DFT results

formula & symmetry & system & functional & remark & result \\
\hline
gallium nitride GaN & - & B–F complex ($\mathrm{B_{Ga}}$–$\mathrm{F_{i}}$), charge 0, C1 but nearly Cs symmetry, local vibrational mode: the 2nd highest of 7 & DFT-r2SCAN & - & share of the mode's kinetic energy (on an N 1.62 Å from the defect's B, the higher in share of 2 such) 0.27; share of the mode's kinetic energy (on the defect's F) 0.22; share of the mode's kinetic energy (on an N 1.62 Å from the defect's B, the lower in share of 2 such) 0.17; share of the mode's kinetic energy (on an N 1.63 Å from the defect's B) 0.16; share of the mode's kinetic energy (on the defect's B) 0.08; share of the mode's kinetic energy (on an N 2.00 Å from the defect's F) 0.04 \\
4H-SiC & P6$_3$mc, No. 186 & C antisite on the Si site complexed with a vanadium-on-Si substitution, 4H polytype, charge +1, Cs symmetry, local vibrational mode: the 3rd highest of 6 found about its light atoms, in a phonon gap & DFT-r2SCAN & the defect has a further local mode, which wasn't calculated & share of the mode's kinetic energy (on a C 1.68 Å from the defect's C) 0.25; share of the mode's kinetic energy (on a C 1.67 Å from the defect's C, the higher in share of 2 such) 0.11; share of the mode's kinetic energy (on the defect's C) 0.10; share of the mode's kinetic energy (on a C 1.66 Å from the defect's C) 0.09; share of the mode's kinetic energy (on a nearby C, the higher in share of 2 such) 0.07; share of the mode's kinetic energy (on a C 1.67 Å from the defect's C, the lower in share of 2 such) 0.06 \\